First-principles data

When a 2D slab of AlGa2In3Se4Te2 is calculated with PET-OMat-S (machine-learned potential), the mixing enthalpy ΔH_mix with respect to In3Ga3Se4Te2 and In3Al3Se4Te2 in the same 2D structure is -2.541 meV/atom.